When the transition state for B diffusion into Ru(10-11) (between the most favorable site in the first 2.15 Å below the surface and the most favorable one 2.15–4.3 Å down, 1.5 B atoms/nm²) is calculated with rev-vdW-DF2, the B height above the topmost atoms of the clean surface is -2.58 Å, the B–Ru nearest-neighbour distance is 1.90 Å and the atoms-in-molecules (AIM) charge of boron is 0.54 e.